Task: estimate the mBEEF result for a Co atom occupying a Cr lattice site in barium chromium niobium oxide Ba2CrNbO6 (space group Fm-3m, #225) (1 of 4 replaced) (remark: not the ground state).
Answer: cell spin magnetic moment 9 μ_B and largest local spin magnetic moment μ_spin 2.836 μ_B

Task: estimate the DFT-PBEsol result for a C atom occupying a N lattice site (next to 1 Ga and 3 In) in indium gallium nitride InGaN2 (space group R3m, #160) (1 of 14 replaced) (remark: doubtful: the moment doesn't fit the electron count, so bands are partly filled on this k-mesh).
Answer: cell spin magnetic moment 0.849 μ_B and largest local spin magnetic moment μ_spin 0.203 μ_B

Task: estimate the r²SCAN+rVV10 result for a neutral Mn vacancy in ilmenite-type NaMnCl3 (30-atom supercell).
Answer: cell spin magnetic moment 23 μ_B and largest local spin magnetic moment μ_spin 4.572 μ_B

Q: What does DFT-r2SCAN give for a Gd atom occupying an Y lattice site in scheelite-type YVO4 (1 of 4 replaced)?
A: The cell spin magnetic moment is 7 μ_B and the largest local spin magnetic moment μ_spin is 6.939 μ_B.

Task: estimate the vdW-DF-cx result for a neutral Ta vacancy in zinc tantalum nitride ZnTa2N4 (space group Fd-3m, #227) (28-atom supercell) (remark: doubtful: the moment doesn't fit the electron count, so bands are partly filled on this k-mesh).
Answer: cell spin magnetic moment 1.216 μ_B and largest local spin magnetic moment μ_spin 0.178 μ_B

Q: What does DFT-r2SCAN give for Ir substituting for Ta (next to 3 N and 3 O) in TaNO (space group C2/m) (1 in 12)?
A: The cell spin magnetic moment is 2 μ_B and the largest local spin magnetic moment μ_spin is 0.748 μ_B.

Task: estimate the DFT-r2SCAN result for a neutral Co-on-Ge antisite defect in åkermanite-type Ba2CoGe2O7 (24-atom supercell).
Answer: cell spin magnetic moment 11 μ_B and largest local spin magnetic moment μ_spin 2.812 μ_B

Task: estimate the PBEsol+SOC result for a neutral Sc-on-Tl antisite in Na2ScTlCl6 (space group R3) (40-atom cell).
Answer: cell spin magnetic moment 1.986 μ_B, largest local spin magnetic moment μ_spin 0.674 μ_B and maximum absolute local orbital moment 0.030 μ_B

Q: What does r²SCAN+D3(BJ) give for a neutral native Li interstitial in lithium silver bismuth chloride Li2AgBiCl6 (space group R3, #146) (30-atom supercell)?
A: The cell spin magnetic moment is 1 μ_B and the largest local spin magnetic moment μ_spin is 0.397 μ_B.

Q: What does SCAN+rVV10 give for Te substituting for Br in RbBrCl2 (space group P63/mmc) (1 in 8)?
A: The cell spin magnetic moment is 1.001 μ_B and the largest local spin magnetic moment μ_spin is 0.457 μ_B.

Q: What does AM05 give for a Br atom occupying a Cl lattice site in cesium magnesium manganese chloride Cs2MgMnCl6 (space group I4/mmm, #139) (1 of 18 replaced)?
A: The cell spin magnetic moment is 15 μ_B and the largest local spin magnetic moment μ_spin is 4.605 μ_B.

Task: estimate the DFT (LDA) result for Ga substituting for Sn in Cd2SnSiO6 (space group R3) (1 in 4).
Answer: cell spin magnetic moment 1 μ_B and largest local spin magnetic moment μ_spin 0.094 μ_B

Task: estimate the r²SCAN+rVV10 result for a Ti atom occupying a Bi lattice site in zinc bismuth vanadium oxide Zn2BiVO6 (space group P-1, #2) (1 of 4 replaced).
Answer: cell spin magnetic moment 1 μ_B and largest local spin magnetic moment μ_spin 0.696 μ_B

Task: estimate the DFT (LDA) result for Ca3Mn6S2I16 (space group C2/m, #12) (small pair separation).
Answer: cell spin magnetic moment 28 μ_B and largest local spin magnetic moment μ_spin 4.435 μ_B

Q: What does OFR2 give for a neutral Te vacancy (site 2 of 3) in W2Mo2S5Te3 (space group P3m1, #156) (48-atom supercell)?
A: The cell spin magnetic moment is 0.083 μ_B and the largest local spin magnetic moment μ_spin is 0.028 μ_B.

Q: What does r²SCAN+D3(BJ)-ATM give for a Nb atom occupying a Si lattice site in In2Si2O7 (space group C2/m, #12) (25% Nb-doped) (remark: doubtful: the moment doesn't fit the electron count, so bands are partly filled on this k-mesh)?
A: The cell spin magnetic moment is 0.866 μ_B and the largest local spin magnetic moment μ_spin is 0.382 μ_B.